Calculated properties

elementary step CH₃C(CH)C(CH₂)CH₃* + O* → CH₃C(CH)C(CH)CH₃* + OH* on Ru(101̄1) by optB88-vdW//rev-vdW-DF2 (remark: the same calculation in rev-vdW-DF2 missed its lab check) => transition-state energy relative to the separately adsorbed reactants 1.34 eV
elementary step CHC* + O* → C2* + OH* on Mo(111) by RPBE//rev-vdW-DF2 => transition-state energy relative to the separately adsorbed reactants 0.80 eV